First-principles data

Compound  System  Method  Remark  Change in E$_{ads}$ with respect to the pristine surface (positive = less strongly bound) [eV]
adsorbed Ru(CO)$_2$ on Ru(0001) with preadsorbed CO at 7.9 per nm²  1.02 nm² cell  r²SCAN+rVV10//rev-vdW-DF2  the same calculation in rev-vdW-DF2 missed its lab check on clean surfaces; an adsorbed state may be short-lived; a ligand is bound by another atom than usual  1.25